amorphous oxide with a metal composition of In:Ga:Zn = 5:1:6, In atom (bonded to 5 O; 3.84 Å from the defect) at an O vacancy holding one H (charge +1; as H on metal; the missing O was bonded to 4 Zn; nearest metals Zn at 1.9 Å, Zn at 1.9 Å, Zn at 1.9 Å, Zn at 2.2 Å and Ga at 3.4 Å) by LAK on r²SCAN geometries (remark: such values missed their lab check, which had only other elements; a learned potential made the glass) → quadrupole coupling C_Q of ¹¹⁵In -212 MHz
a-ZnSnO3, reaction Zn-O + HCl → Zn-Cl + H-O of one molecule with one Zn-O bond, at one 2.01 Å bond picked for a low transition state, with the attacked Zn bonded to 4 O, and the leaving O to 2 Sn and 1 Zn at angles of 98° and 132° to the bond by PBE0-D3(BJ) on r²SCAN+rVV10 geometries (remark: a learned potential made the glass) → calculated gap of the cell at Γ (before the molecule comes) 3.13 eV
Cu2Al3 in P-3m1, no. 164, freestanding nanowire (growth direction [0001], diameter 0.61 nm), 10 atoms per repeat, as Al6Cu4 by DFT (r2SCAN) (remark: partly reconstructed from the ideal cut) → mean change in bond length on relaxing from the ideal cut -1.0 %, largest distance between nuclei across the wire 4.8 Å
clean amorphous InGaZnO4 after addition of HCl at 6.0 nm⁻², recoil ejection of GaCl from the surface, kick along the outward normal to the group GaCl as a whole with ligands that it shared with its neighbours, which has 4 Ga-O and 1 Cl-Zn bonds to the surface and whose Ga lies 3.52 Å below the highest atom, 1.16 nm² cell at 0 K by HSE06 on r²SCAN geometries (remark: not checked against measurements; a learned potential made the glass) → frozen-atom removal energy (to take neutral GaCl far away with every atom frozen) 10.00 eV
CH3CH2O adsorbate on Ru(0001) predosed with 1.3 hfac per square nanometre, 1.59 nm² cell, hfac: hexafluoroacetylacetonate by rev-vdW-DF2 (remark: this method missed its lab check on clean surfaces) → formation energy (against CH4(g), H2O(g) and H2(g)) 0.48 eV
diamond cubic Si, substitutional selenium dopant complexed with an interstitial fluorine atom, in its lowest form at each charge by hybrid DFT (HSE06) → relaxation volume (charge +1, Fermi level at the valence band top) 16.7 Å³, relaxation volume (charge +1, Fermi level at the conduction band bottom) 13.8 Å³, slope of the formation energy with tensile biaxial strain in the (001) plane (charge +1, Fermi level at the valence band top) -128 meV/%, slope of the formation energy with tensile strain under uniaxial stress along [110] (charge +1, Fermi level at the valence band top, minimum over orientations) -121 meV/%, slope of the formation energy with tensile strain under uniaxial stress along [110] (charge +1, Fermi level at the valence band top, maximum over orientations) 1 meV/%
the reaction CoCp(CO)2* → CoCp(CO)* + CO* on Co/Si-terminated CoSi(100) precovered with 5.1 CH3 per nm², 1.56 nm² cell by harmonic transition-state theory on r²SCAN+rVV10//rev-vdW-DF2 (remark: the same calculation in rev-vdW-DF2 missed its lab check on clean surfaces' barriers; the slab's lower magnetic state isn't used; may be too fast, as any rise to the separated fragments isn't counted) → log10 of the forward rate constant in s⁻¹ (200 °C) 3.0, log10 of the forward rate constant in s⁻¹ (300 °C) 4.8, log10 of the forward rate constant in s⁻¹ (400 °C) 6.1, log10 of the reaction probability per collision from the gas (300 °C, if the layer doesn't block it) 0.0
Ga-Zn-O in the amorphous phase (Ga:Zn at. ratio 5:1), O atom (neighbours Ga at 1.81 Å (which has 4 O), Ga at 1.89 Å (5 O), Ga at 2.03 Å (5 O); 2.26 Å from the defect) at an O vacancy (charge +2; the missing O was bonded to 3 Ga; nearest metals Ga at 2.2 Å, Ga at 2.5 Å, Ga at 2.6 Å, Ga at 3.1 Å and Zn at 3.1 Å) by r²SCAN ΔSCF (remark: not checked against measurements; a learned potential made the glass; without the cell's charged background, about 0.2 eV higher per unit of positive charge) → core-level O 1s binding-energy shift (relative to its element's mean in the defect-free film) 0.45 eV
a shorted capacitor of polar (Pca21) Hf0.5Zr0.5O2 (001) between Mo(110) electrodes, 8 cation planes thick, ordered alloy, bcc Mo strained to fit the film, abrupt single-domain model, polarization counted from cubic fluorite, with 1/6 O removed for each outermost cation at its top interface, polarized away from the top interface by TASK on r²SCAN+rVV10 geometries (remark: not checked against measurements) → out-of-plane electric field in the film (negative if it opposes the polarization) -0.7 MV/cm
hydroxylated α-cristobalite SiO2(101) (single silanols, 4.9 OH/nm²), O atom (in C4H12NO3Si; bonded to 2 O; accepting an H bond from O) of the adsorbed product of the step O-SiH2(NHtBu)* + O3 → O-SiH(NHtBu)(OOOH)* (earlier: SiH2(NHtBu)2 binds at O-H and loses NHtBu as tBuNH2), coverage 0.61 per nm² by r²SCAN on r²SCAN+rVV10 geometries (remark: the product may have lower forms; less sure, as electrons probably drifted into a level that the hole pulls down) → Bader charge of O (with the core hole, counting its charge) 0.03 e, adsorbate's gain of Bader electrons with the core hole (which overstates the charge transfer) 0.12
Os2Al3 in I4/mmm, no. 139, freestanding nanowire (growth direction [110], diameter 0.99 nm), 25 atoms per repeat, as Al15Os10 by PBEsol on rescaled r²SCAN geometries (remark: partly reconstructed from the ideal cut; functionals differ widely on its moments) → largest atomic magnetic moment 0.00 μB
HBr-adsorbed Cu2O(111) (surface density 7.3 HBr nm⁻², no preadsorbed species), reaction HBr(g) → HBr(surface, split or whole), 1.24 nm² cell by rev-vdW-DF2//r²SCAN+rVV10 (remark: not checked against measurements; a rebuilt layer, which a real surface needn't reach) → mean reaction energy (from zero up to this coverage) -1.55 eV, mean reaction energy (from 4.8 per nm² up to this coverage) -1.01 eV
InSb in F-43m, no. 216, in shear on (111) along [-1-12], other stresses relaxed by DFT (r2SCAN) → distance between the In-Sb neighbours that the load stretches most (at 0% shear strain) 2.840 Å, distance between the In-Sb neighbours that the load stretches most (at 1.4% shear strain) 2.840 Å, distance between the In-Sb neighbours that the load stretches most (at 3.5% shear strain) 2.842 Å, distance between the In-Sb neighbours that the load stretches most (at 7% shear strain) 2.846 Å, distance between the In-Sb neighbours that the load stretches most (at 10.5% shear strain) 2.853 Å, distance between the In-Sb neighbours that the load stretches most (at 14% shear strain) 2.865 Å
OsAl in Pm-3m, no. 221, zinc-on-osmium substitution by DFT (r2SCAN) → Bader charge of Zn -0.33 e, magnetic moment of Zn 0 μB, relaxation volume 1.7 Å³, shortest Zn-Al distance 2.68 Å, shortest Zn-Os distance 2.97 Å
Al2Te3/Al2Te3 bilayer with α-In2Se3-type layers, octahedral sides outward and stacking sequence AcBbA BcCaB, sites lettered from the bottom, anions in capitals by HSE06 on r²SCAN+rVV10 geometries (remark: not checked against measurements) → valence band maximum relative to the vacuum above (at 0.26 of the way from Γ to M) -6.034 eV, share of the valence band maximum on layer 1 from the bottom 1 %, share of the valence band maximum on layer 2 from the bottom 99 %, conduction band minimum relative to the vacuum above (at 0.91 of the way from Γ to M) -4.693 eV, share of the conduction band minimum on layer 1 from the bottom 57 %, share of the conduction band minimum on layer 2 from the bottom 43 %
GeTe in R3m, no. 160, polar rhombohedral structure, in biaxial tension in (10-10), equal strains in the plane, free along its normal by DFT (r2SCAN) (remark: past the first instability in r2SCAN) → distance between the Ge-Te neighbours that the load stretches most (at 6% biaxial strain) 3.528 Å, distance between the Ge-Te neighbours that the load stretches most (at 8% biaxial strain) 3.597 Å, distance between the Ge-Te neighbours that the load stretches most (at 10% biaxial strain) 3.666 Å, distance between the Ge-Te neighbours that the load stretches most (at 12% biaxial strain) 3.735 Å, distance between the Ge-Te neighbours that the load stretches most (at 14% biaxial strain) 3.805 Å, distance between the Ge-Te neighbours that the load stretches most (at 16% biaxial strain) 3.878 Å
A-La2O3, silicon-on-lanthanum substitution complexed with a strontium-on-lanthanum substitution, charge 0, C1 but nearly Cs symmetry, local vibrational mode: the 3rd highest of 4, mainly a stretch of O-Si by DFT (r2SCAN) → share of the mode's kinetic energy (on an O 1.67 Å from the defect's Si) 0.64, share of the mode's kinetic energy (on the defect's Si) 0.21, share of the mode's kinetic energy (on an O 1.65 Å from the defect's Si, the higher in share of 2 such) 0.06, share of the mode's kinetic energy (on an O 1.65 Å from the defect's Si, the lower in share of 2 such) 0.05, share of the mode's kinetic energy (on an O 1.66 Å from the defect's Si) 0.04, angle of the motion from the c axis (for the defect's Si) 6 degrees
O(2×1)/W(110) with threefold-hollow adsorption at θ_O = 0.5, Cl atom (in ClMoO2; bonded to Mo) of the adsorbed product of the step MoO2Cl2 → MoO2Cl* + Cl*, coverage 0.88 per nm² by r²SCAN+rVV10 (remark: the product may have lower forms) → bond length Cl-Mo 2.28 Å, height above the adsorbate-free surface's top heavy atom 3.0 Å
4H-SiC, aluminum-on-carbon substitution, on the quasi-cubic site of C, net spin 1 μB at charge +2 and 2 μB at charge +1, in a metastable form at charge +1 by hybrid DFT (HSE06) (remark: the same atoms are lower as another defect; the spin is unsure) → transition level above valence band (+2/+1) 1.04 eV, transition level below conduction band (+2/+1) 2.10 eV
reactant complex of the gas-phase abstraction Co(acac)2 + Cl → Co(CH3C(O)CHC(CH2)O)(acac) + HCl, quintet; acac: acetylacetonate by ωB97X-D3(BJ) → C-H distance (bond that the reaction breaks) 1.10 Å, C-H Mayer bond order (bond that the reaction breaks) 0.95, Cl-H distance (bond that the reaction forms) 4.64 Å, Cl-H Mayer bond order (bond that the reaction forms) 0.00
cluster of 6 Zn atoms on Cu(100), lowest form found, unreacted with the surface by DFT-PBEsol (remark: the same calculation in r2SCAN+rVV10 missed its lab check; a larger cell may hold a lower, longer shape) → binding energy per atom against isolated adatoms (positive if bound) 0.14 eV, energy to detach one atom as an isolated adatom 0.22 eV, energy per atom relative to the bulk metal -0.19 eV, binding energy per atom against free atoms (positive if bound) 1.77 eV, energy to split into adsorbed clusters of 4 and 2 atoms 0.25 eV, energy to split into adsorbed clusters of 3 and 3 atoms 0.22 eV
wurtzite AlN in P63mc, no. 186, calcium-on-aluminum substitution complexed with an oxygen-on-nitrogen substitution, charge 0, atom: O with 3 Al at 1.86 to 1.88 Å and 1 Ca at 2.21 Å, part of the defect by HSE06 ΔSCF on r²SCAN geometries (remark: such values missed their lab check) → core-level O 1s binding-energy shift (relative to O on N's site at charge +1) -1.05 eV
F-terminated β-Ga2O3(010) (11.6 F/nm²), reaction Ga* + 3 F* + 2 CF3COOH(g) → Ga vacancy + GaF(CF3COO)2(g) + 2 HF(g) at a top Ga atom (originally bonded to 3 F and 2 O), 1.37 nm² cell by rev-vdW-DF2//r²SCAN+rVV10 (remark: r2SCAN+rVV10 missed its lab check on which materials etch; the surface is metastable, as it has a lower form) → overall reaction energy per atom removed 3.68 eV
gas-phase dissociative electron attachment e⁻ + MnCp(C2Me2)(CO) → Mn(C2Me2)(CO) + Cp⁻, C2Me2: 2-butyne by PBE0-D3(BJ)//ωB97X-D3(BJ) (remark: not checked against measurements; a ground state's spin is unsure) → thermochemical threshold energy at 0 K 1.42 eV